Simulation summary

## InS, 2D slab, εyy = +1.6%, other strain components zero, y in-plane and ⊥ shortest lattice vector
PBE+D2 results
conduction-band effective mass: 0.24 m0

## NiMn [P4/mmm, tetragonal]
DFT (PBEsol) results
largest on-site spin moment: 2.679 Bohr magnetons

## IrRh2Al [P4/mmm, tetragonal]
DFT (PBEsol) results
remark: doubtful
lattice constant c: 7.296 Å

## ZrTe2, 2D slab, at the lattice parameters of TiTe2
DFT (PBE) results
WF: 4.70 eV

## L10 FeNi [P4/mmm], -3% uniaxial strain along [110]
DFT (PBE) results
net magnetization: 1.56 Bohr magnetons per atom
measured: unstrained Fe0.5Ni0.5 (alloy, Fm-3m): saturation moment per atom = 1.56 μB (single crystal, 300 K, disordered, volume magnetization)

## Zr5SiN8 [I-4, tetragonal]
DFT-LDA results
V/N: 12.7 Å³ per atom

## Sr2Cu3InO7 [Pmmm, orthorhombic], pressurized to 4 GPa
PBEsol+D3(BJ)+U results
DOS near EF (about ±0.4 eV): 0.250 states/eV per atom

## In5Cl9 [R-3c], at 6 GPa
DFT (PBEsol) results
conduction-band effective mass: 0.46 m0

## HfNiGe2 [Pmn21, orthorhombic], +1.2% axial strain in the [001] direction
DFT (PBEsol) results
DOS near EF (about ±0.2 eV): 0.393 states/eV per atom
strain energy: 1.085 meV atom⁻¹
uniaxial stress (+ tensile, − compressive): 2.067 GPa

## ordered WGe0.8Si1.2 [Cm, monoclinic], under biaxial strain of -2% in the (001) plane
DFT (PBEsol) results
remark: doubtful
strain energy: 18.99 meV atom⁻¹

## MnAs [P63/mmc, hexagonal]
DFT (PBEsol) results
net magnetization: 1.26 Bohr magnetons per atom
measured: saturation moment per atom = 1.7 μB (NiAs type)

## MoW2N3 [P-62c], +1% biaxial strain in the (11-20) plane
PET-MAD-S 1.6 (machine-learned potential) results
strain energy: 3.530 meV atom⁻¹
average in-plane stress (tensile positive): 5.735 GPa